Crystal & Theory & Valence band offset of Sb2S3 with respect to BiOBr [eV] & Conduction band offset of Sb2S3 with respect to BiOBr [eV] \\
\hline
Pnma Sb2S3(100) on P4/nmm BiOBr(001) & r2SCAN+rVV10 with HSE06 band edges & 1.90 & 0.893 \\